{"compound": "Si", "space_group": "No. 227", "system": "ordered alloy formed by replacing 1 out of every 16 Si atoms with As, charge-neutral Si15As cell with F-43m symmetry, sheared on the (111) plane in the [11-2] direction, remaining stresses relaxed to zero", "method": "r²SCAN", "shear stress (true) at 38.5% applied shear strain [GPa]": 8.69, "shear stress (true) at 42% applied shear strain [GPa]": 8.65, "shear stress (true) at 45.5% applied shear strain [GPa]": 8.63, "shear stress (true) at 49% applied shear strain [GPa]": 7.79}
{"compound": "GaAs", "space_group": "No. 216", "system": "pure shear stress on the (111) plane in the [-1-12] direction", "method": "RPBE", "shear stress (true) at 1.4% applied shear strain [GPa]": 0.47, "shear stress (true) at 3.5% applied shear strain [GPa]": 1.20, "shear stress (true) at 7% applied shear strain [GPa]": 2.48, "shear stress (true) at 10.5% applied shear strain [GPa]": 3.81, "shear stress (true) at 14% applied shear strain [GPa]": 5.12, "shear stress (true) at 17.5% applied shear strain [GPa]": 6.27}
{"compound": "AlN", "space_group": "No. 186", "system": "ordered alloy formed by replacing 1 out of every 6 Al atoms with B, WZ structure, P31m Al5BN6 cell, charge state q = 0, (10-10)[-12-10] shear loading, other σij = 0", "method": "r²SCAN", "shear stress (true) at 19.2% applied shear strain [GPa]": 20.5, "shear stress (true) at 20.1% applied shear strain [GPa]": 20.5}